{"formula": "BAs doped to 10^19.78 cm⁻³ with beryllium, grown at 900 °C in 10^−1 bar of hydrogen with the anion chemical potential a fraction 0.5 of the way from the anion-poor to the anion-rich limit, and subsequently annealed at 700 °C", "xc": "r2SCAN", "remark": "in holes, at the solubility limit", "log10 of the maximum achievable doping in cm⁻³": 19.52}